Calculated properties

compound, space group, system, functional, remark, result
antiperovskite PdMn3N, -, -, "Meep, on r2SCAN", -, wire-grid extinction ratio at 193 nm 19.9 dB; wire-grid transmittance at 193 nm 27 %
Ba2S3, "I41md, No. 109", "gap: HSE06, wavelength: 193, period: 100, width: 30, height: 225", "Meep, on r2SCAN+U+rVV10 with the gap of HSE06", -, wire-grid extinction ratio at 193 nm 51.2 dB; wire-grid transmittance at 193 nm 9 %
CuBa2O2I, "P21/m, No. 11", -, "Meep, on r2SCAN with the gap of HSE06", -, wire-grid extinction ratio at 193 nm 14.1 dB; wire-grid transmittance at 193 nm 46 %
OsSc6O12, "R-3, No. 148", -, "Meep, on r2SCAN with the gap of HSE06", -, wire-grid extinction ratio at 193 nm 9.7 dB; wire-grid transmittance at 193 nm 47 %
Co2Fe2Ge, "R-3m, No. 166", -, "Meep, on r2SCAN", -, wire-grid extinction ratio at 193 nm 24.6 dB; wire-grid transmittance at 193 nm 28 %
TaGaSrO5, "C2/c, No. 15", -, "Meep, on r2SCAN with the gap of HSE06", -, wire-grid extinction ratio at 193 nm 30.2 dB; wire-grid transmittance at 193 nm 14 %
PbTm3C, "Pm-3m, No. 221", -, "Meep, on r2SCAN", -, wire-grid extinction ratio at 193 nm 9.0 dB; wire-grid transmittance at 193 nm 25 %
HfTi2N4, Cmcm, "gap: HSE06, wavelength: 193, period: 100, width: 30, height: 150", an index that was given by hand, with an index that was given by hand, wire-grid extinction ratio at 193 nm 33.9 dB; wire-grid transmittance at 193 nm 27 %; film's refractive index n at 193 nm 2.22; film's extinction coefficient k at 193 nm 1.46
PdMgEr, "P-62m, No. 189", -, "Meep, on r2SCAN", -, wire-grid extinction ratio at 193 nm 11.4 dB; wire-grid transmittance at 193 nm 24 %
Cu13Si2, "P-1, No. 2", -, "Meep, on r2SCAN+rVV10", -, wire-grid extinction ratio at 193 nm 17.8 dB; wire-grid transmittance at 193 nm 28 %
In4SbS8, Cm, "gap: HSE06, wavelength: 193, period: 100, width: 30, height: 150", "Meep, on PBEsol", -, wire-grid extinction ratio at 193 nm 24.5 dB; wire-grid transmittance at 193 nm 28 %
Ba2Ge5Si3O18, "P-6, No. 174", -, "Meep, on r2SCAN with the gap of HSE06", -, wire-grid extinction ratio at 193 nm 1.7 dB; wire-grid transmittance at 193 nm 86 %
Rh3YAs2, "Pmmn, No. 59", "gap: HSE06, wavelength: 193, period: 100, width: 30, height: 150", "Meep, on r2SCAN", -, wire-grid extinction ratio at 193 nm 23.9 dB; wire-grid transmittance at 193 nm 28 %
UBa4N4, "C2, No. 5", -, "Meep, on r2SCAN with the gap of HSE06", -, wire-grid extinction ratio at 193 nm 23.4 dB; wire-grid transmittance at 193 nm 28 %
Al2Ru3Sc, "Cmmm, No. 65", -, "Meep, on r2SCAN", -, wire-grid extinction ratio at 193 nm 20.9 dB; wire-grid transmittance at 193 nm 30 %
Al9Fe3Na, "C2/m, No. 12", -, "Meep, on r2SCAN", -, wire-grid extinction ratio at 193 nm 12.2 dB; wire-grid transmittance at 193 nm 31 %